Simulation summary

Ca2BeN2 [I4/mmm] (partner: Ag(111)) was studied in r²SCAN, where its r2SCAN work of adhesion to Ag(111) equals 0.71 J m-2, its r2SCAN wetting ratio with Ag(111) equals 0.39 and its γ_int with Ag(111) (r2SCAN) equals 0.96 J m-2. double perovskite Ca2MgTeO6 (partner: Ag(111)) was studied in r²SCAN, where its r2SCAN work of adhesion to Ag(111) equals 0.62 J m-2.